Computed values

## monoclinic KNaTeBr4Cl2 in C2
DFT (PBEsol) results
volume per atom: 34.3 Å³ per atom